According to harmonic transition-state theory on RPBE//rev-vdW-DF2, cyclo[CH(CH$_{2}$CH$_{3}$)CH$_{2}$CH$_{2}$CH$_{2}$CH$_{2}$]* ⟶ cyclo[C(CH$_{2}$CH$_{3}$)CH$_{2}$CH$_{2}$CH$_{2}$CH$_{2}$]* + H* on NiSi$_{2}$(111) with Si termination (remark: the reactant is unbound in this method, so this means little) has a log10 of the forward rate coefficient in s⁻¹ at 200 °C of -7.1, a log10 of the forward rate coefficient in s⁻¹ at 300 °C of -3.7 and a log10 of the forward rate coefficient in s⁻¹ at 400 °C of -1.4.